Calculated properties

1. SrMg$_{2}$ZnGa [I4mm]: DFT-r2SCAN quadrupole coupling size (Mg) 1.78 MHz, highest NQR line (Mg) 0.507 MHz, field gradient Vzz (Zn) -2.27 ×10²¹ V/m², field gradient's asymmetry (Zn) 0.00, quadrupole coupling size (Zn) 6.70 MHz, highest NQR line (Zn) 2.01 MHz